Simulation summary

Formula  System  Functional  Remark  Energy of the most strongly bound state found relative to the separated reactants [eV]  ΔE$_r$ from the lowest-energy bound state found to the separated products [eV]
LaF3(0001)  ligand transfer F* + AlCl(CH3)2 → Cl* + AlF(CH3)2, which hands Cl to a top La atom (originally bonded to 9 F; already with 2 Cl in place of as many F), 1.33 nm² cell  HSE06-D3(BJ)//r²SCAN+rVV10  not checked against measurements  -2.55  2.14